First-principles data

| compound | case | theory | remark | result |
|---|---|---|---|---|
| alpha-quartz silicon dioxide | C interstitial (C_i), charge -1, spin 1/2, about C1 symmetry, nucleus: O with 1 C at 1.33 Å and 1 Si at 1.84 Å, part of the defect, 1.33 Å from the atom with the most spin | HSE06 | - | principal component of A(¹⁷O) with the smallest absolute value 0.41 MHz; ¹⁷O principal hyperfine coupling constant (middle by magnitude) 2.01 MHz; oxygen-17 hyperfine interaction tensor eigenvalue farthest from zero -110 MHz; core contribution to the ¹⁷O Fermi contact term 29.4 MHz |
| aqueous conversion of [Cu(C7H3NO4)(H2O)2] (square pyramidal, doublet, ligand bound by 2 carboxyl O and 1 ring N) to [Cu(C7H3NO4)(H2O)3] (octahedral, doublet, ligand bound by 2 carboxyl O and 1 ring N) | balanced by liquid water; ligand, in any protonation state: dipicolinate | PBE0-D3(BJ)/SMD//B3LYP-D4 with no outer waters | not checked against measurements | ΔG° at 25 °C 8.5 kJ/mol |